ωB97M-V//r2SCAN+rVV10 gives Hf(NEtMe)4 adsorbed on Ge(100)-(2×1), with one H on each dimer atom (undissociated, 0.39 molecules/nm²) (remark: not checked against measurements) an adsorption energy (negative if bound) of -0.93 eV.

ωB97M-V//r2SCAN+rVV10 predicts that TiCl4 on F-passivated α-Al2O3(0001) with 5.1 terminal and 5.1 bridging F per nm² (undissociated, 0.73 molecules/nm²) (remark: not checked against measurements) has an adsorption energy (negative if bound) of -0.84 eV.

rev-vdW-DF2 predicts that SiI2 adsorbed on Si-terminated Mo5Si3(110) (remark: this method missed its lab check) has an adsorption energy E_ads (negative = bound) of -2.82 eV and a ΔE_form with HI, SiH4 and H2 gases as the energy reference of -2.91 eV.

r2SCAN+rVV10 gives EtSH adsorbed on amorphous Si3N4 with 4.3 NH2 and 4.3 NH per nm² (undissociated, 0.86 molecules/nm²) (remark: not checked against measurements; one small patch, and a learned potential made the glass; the surface is metastable, as it has a lower form) an adsorption energy (negative if bound) of -0.67 eV.

RPBE//rev-vdW-DF2 gives N2H4 on Cu(111) (remark: the same calculation in rev-vdW-DF2 missed its lab check) an adsorption energy E_ads (negative = bound) of -0.20 eV and a formation energy (reference species: NH3(g), H2(g)) of 1.81 eV.

RPA@PBEsol//r2SCAN+rVV10 predicts that SiH4 adsorbed at the fluorinated (-111) face of monoclinic HfO2, 18.3 F per square nanometre (undissociated, 0.76 molecules/nm²) (remark: not checked against measurements; the surface is metastable, as it has a lower form) has an adsorption energy (negative if bound) of -0.22 eV.

r2SCAN+rVV10 predicts that EtOH adsorbed on W(110), with half a layer of O in threefold hollows (2×1) (undissociated, 0.88 molecules/nm²) (remark: not checked against measurements) has an adsorption energy (negative if bound) of -1.03 eV.

vdW-DF2 gives acetone adsorbed on bare Rh(111) (undissociated, 1.01 molecules/nm²) (remark: the same calculation in r2SCAN+rVV10 missed its lab check) an adsorption energy (negative if bound) of -0.28 eV.

RPBE//rev-vdW-DF2 predicts that O2 on O/Ru(0001) at an O precoverage of 11.8 atoms/nm² (slab area 1.02 × 10⁻¹⁴ cm² per cell) (remark: the same calculation in rev-vdW-DF2 missed its lab check on clean surfaces) has an adsorption energy E_ads (negative = bound) of -0.19 eV.

RPBE//rev-vdW-DF2 predicts that N2H4 on Ir(111) (remark: the same calculation in rev-vdW-DF2 missed its lab check) has an adsorption energy E_ads (negative = bound) of -0.74 eV and a formation energy (reference species: NH3(g), H2(g)) of 1.27 eV.

RPBE-D3//r2SCAN+rVV10 gives O2 on the bare In2O3(111) surface, bixbyite structure (undissociated, 0.56 molecules/nm²) (remark: not checked against measurements) an adsorption energy (negative if bound) of -0.14 eV.

RPBE-D3//r2SCAN+rVV10 gives CH3 on amorphous SiO2 with 4.1 OH/nm² (undissociated, 0.69 molecules/nm²) (remark: the same calculation in r2SCAN+rVV10 missed its lab check; one small patch, and a learned potential made the glass; the surface is metastable, as it has a lower form) an adsorption energy (negative if bound) of -0.15 eV.

RPBE-D3//r2SCAN+rVV10 gives Ta(NMe2)5 adsorbed on hydroxylated bixbyite Y2O3(111), with 3.1 bridging OH per nm² (undissociated, 0.52 molecules/nm²) (remark: not checked against measurements) an adsorption energy (negative if bound) of -1.01 eV.

r2SCAN+rVV10 gives H2 on wurtzite-type ZnO(10-10) bearing 3.0 singly coordinated OH, 3.0 bridging OH and 3.0 molecular H2O per nm² (undissociated, 0.75 molecules/nm²) (remark: not checked against measurements) an adsorption energy (negative if bound) of -0.09 eV.

optB88-vdW//rev-vdW-DF2 predicts that MoH2Cp2 adsorbed on Mo(110) precovered with 1.1 (Cp) per nm² (1.75 nm² cell) (remark: the same calculation in rev-vdW-DF2 missed its lab check on clean surfaces; it may split as it lands) has an adsorption energy E_ads (negative = bound) of -4.13 eV.

RPBE-D3//r2SCAN+rVV10 predicts that AlMe2Cl adsorbed on Si(110), with one H on each top Si atom (coverage 0.80 per nm², intact) (remark: not checked against measurements; counts from the monomer, though the vapour can be largely dimers) has an adsorption energy (negative if bound) of -0.46 eV.

RPBE//rev-vdW-DF2 gives Cu(acac)2 adsorbed on Al-terminated θ-CuAl2(001) precovered with 2.7 C2H5 per nm² (1.83 nm² cell, acac: acetylacetonate) (remark: the same calculation in rev-vdW-DF2 missed its lab check on clean surfaces; the surface itself rearranges; a bond is so stretched that an adsorbate may be little more than its pieces; it may split as it lands) an adsorption energy E_ads (negative = bound) of -1.22 eV and a change in adsorption energy relative to the clean surface (positive = weaker binding) of 0.85 eV.

rev-vdW-DF2 predicts that SiCl2I2 on Si-terminated h-MoSi2(10-11) (remark: this method missed its lab check) has an adsorption energy E_ads (negative = bound) of -0.65 eV and a formation energy ΔEf with respect to gaseous HCl, SiH4, HI and H2 of -3.51 eV.

r2SCAN+rVV10 gives CO2 on TiN(111) with the next N layer replaced by a full layer of O (undissociated, 1.08 molecules/nm²) (remark: not checked against measurements; an idealized termination) an adsorption energy (negative if bound) of -0.21 eV.

RPBE-D3//r2SCAN+rVV10 predicts that MeOH adsorbed on bare rutile TiO2(110) (undissociated, 0.87 molecules/nm²) (remark: depends on the slab's thickness) has an adsorption energy (negative if bound) of -1.10 eV.

optB88-vdW//rev-vdW-DF2 predicts that AlH(N(CH3)2)2 adsorbed on Al-terminated γ-TiAl(110) (remark: the same calculation in rev-vdW-DF2 missed its lab check) has an adsorption energy E_ads (negative = bound) of -2.86 eV and a formation energy relative to Al(s), CH4(g), NH3(g) and H2(g) of 0.52 eV.

rev-vdW-DF2//r2SCAN+rVV10 predicts that C2H6 adsorbed on H-terminated 4H-SiC(0001), with one H on each top Si atom (undissociated, 1.02 molecules/nm²) (remark: not checked against measurements) has an adsorption energy (negative if bound) of -0.15 eV.

optB88-vdW//rev-vdW-DF2 predicts that SiH2I2 adsorbed at the Ni-terminated (100) face of δ-Ni2Si, with axes b < a < c (remark: the same calculation in rev-vdW-DF2 missed its lab check; an adsorbate has partly split; some starts fell apart, so it may be short-lived) has an adsorption energy E_ads (negative = bound) of -2.52 eV and a ΔE_form with HI, SiH4 and H2 gases as the energy reference of -3.88 eV.

r2SCAN+rVV10 predicts that SiHCl3 adsorbed on fluorinated β-Ga2O3(010), with 2.9 terminal F and 8.7 bridging F per nm² (coverage 0.73 per nm², intact) (remark: not checked against measurements; the surface is metastable, as it has a lower form; at best metastable, as a reacted form is lower in r2SCAN+rVV10) has an adsorption energy (negative if bound) of -0.90 eV.

rev-vdW-DF2 predicts that Al(CH3)3 adsorbed on Al/Ni-terminated NiAl(110) precovered with 0.6 iPr-amd per nm² (1.64 nm² cell, iPr-amd: N,N'-diisopropylacetamidinate) (remark: this method missed its lab check on clean surfaces) has an adsorption energy E_ads (negative = bound) of -0.97 eV.

RPBE//rev-vdW-DF2 gives SiClF3* on Si-terminated t-WSi2(112) (remark: the same calculation in rev-vdW-DF2 missed its lab check) an adsorption energy E_ads (negative = bound) of 0.12 eV and a formation energy ΔEf with respect to gaseous HF, SiH4, HCl and H2 of -4.04 eV.

rev-vdW-DF2 predicts that CH3N(CH3)CH2CHNCH3 adsorbed on Si-terminated CoSi2(111) (remark: this method missed its lab check) has an adsorption energy E_ads (negative = bound) of -2.07 eV and a ΔE_form with CH4, NH3 and H2 gases as the energy reference of 3.94 eV.

optB88-vdW//rev-vdW-DF2 predicts that SiF2(ads) on TiSi2(021) (C49 structure, Si termination, a < c < b) (remark: the same calculation in rev-vdW-DF2 missed its lab check) has an adsorption energy E_ads (negative = bound) of -1.86 eV and a ΔE_form with HF, SiH4 and H2 gases as the energy reference of -3.05 eV.

r2SCAN+rVV10 predicts that AlMe2(OiPr) adsorbed on bare cubic TaN(100), distorted (undissociated, 0.65 molecules/nm²) (remark: this method missed its lab check; the thin slab distorts; counts from the monomer, though the vapour can be largely dimers; the surface is metastable, as it has a lower form) has an adsorption energy (negative if bound) of -3.40 eV.

r2SCAN+rVV10 gives Cl adatom on a bare Cu2O(111) slab (adsorbate surface density 0.81 × 10¹⁸ m⁻²) (remark: not checked against measurements; a self-trapped state could be lower; the gap nearly closes, so it's sensitive to the cell and method; distant slab atoms move, so it may depend on the cell's size; the surface is metastable, as it has a lower form) an adsorption energy (negative if bound) of -3.51 eV and an adsorption energy using one-half the total energy of free Cl2 as the zero of -2.20 eV.